Computed values

At the PBEsol level, TaPt2 (110) (space group Immm) (11.4 Å thick film) shows an electron work function of 4.96 eV.
At the r2SCAN level, Ru2Co3Ni (11-20) (space group P3m1) (7.8 Å thick film) shows an electron work function of 4.37 eV.